Calculated properties

SiOCH, modeled as methylated amorphous SiO2 with 2.8 Si-CH3 and 1.4 OH per nm², FC6H4NH2 adsorbed, 1.45 nm² supercell, gas pressure 10 Pa
functional: transition-state theory on optB88-vdW//r2SCAN+rVV10
remark: not checked against measurements; one patch of a glass that a learned potential made; the slab may have a lower form
log10 of the equilibrium site occupancy (fraction of sites) by the intact molecule at 250 °C, neglecting reactions: -3.4